Computed values

According to r²SCAN, the (20-1) surface of Pd2P2O7 (C2/c) (ending in O over O, half a plane of Pd, P and O, from the bulk band edges) has an IP of 7.09 eV.

At the r2SCAN+rVV10 level, a (001)-oriented IP21Rb4 surface (Cmcm, No. 63) (top layer half a layer of Rb, then 2 P, from the bulk band edges) shows an IP of 4.51 eV.

According to HSE, the (110) surface of CuSbOSe (Aem2) (ending in Sb over Se, from the bulk band edges) has an IP of 5.24 eV.

At the r²SCAN level, a (0001)-oriented AlBa2InO5 surface (P6_3/mmc, No. 194) (top layer half a layer of BaO, then Al, from the bulk band edges) shows an IP of 4.39 eV.

According to HSE, a (10-10)-oriented AsK3 surface (P6_3/mmc, No. 194) (top layer half a layer of K, then K2As, from the bulk band edges) has an IP of 2.30 eV.

According to r²SCAN, a (11-20)-oriented CuNd3S7Sn surface (P6_3, No. 173) (top layer Nd, then half a layer of Nd and 2 S, from the bulk band edges) (remark: 4f levels left out) has an IP of 4.11 eV.

According to HSE, a (010)-oriented Cd2O3Zn surface (Imm2, No. 44) (top layer Cd, then O, from the bulk band edges) has an IP of 6.40 eV.

According to HSE, the (110) surface of Ge-fresnoite (Ba2Ge2O8Ti) (P4bm, No. 100) (top layer Ba, then 2 O, from the bulk band edges) has an IP of 6.37 eV.